- Mo native oxide (a-MoO$_{3}$ model, OH density 4.1 nm⁻²) versus a-SiO$_{2}$ (OH density 4.1 nm⁻²), initial uptake of tricarbonyl(trimethylenemethane)ruthenium with no inhibitor, precursor partial pressure 10 Pa: transition-state theory on HSE06-D3(BJ)//r²SCAN+rVV10 (no better than guessing on published processes) (remark: r2SCAN+rVV10 missed its lab check on sticking probabilities; first steps on ideal surfaces, not a film's selectivity; one patch of a glass that a learned potential made; the reference surface relaxed to a lower form; the slab has a lower form; this approach missed its lab check on selectivity; uptake on oxidised Mo may be too low) log10 of the uptake rate on oxidised Mo over that on SiO2 (150 °C) 2.9